Cd2 S2 Se1 Zn1 (P3m1, trigonal) by DFT-PBEsol => lattice parameter along the a axis 4.048 Å, lattice parameter c 10.07 Å, ρ_calc 5.035 g/cm^3, ⟨d_NN⟩ 2.462 Å, shortest center-to-vertex distance in the Zn coordination polyhedron 2.423 Å, maximum first-shell Zn–neighbour separation r_max 2.431 Å
Pd3AgSn2Sb6 (R-3) by MACE-MPA-0 (machine-learned potential) => volume 24.5 A^3/atom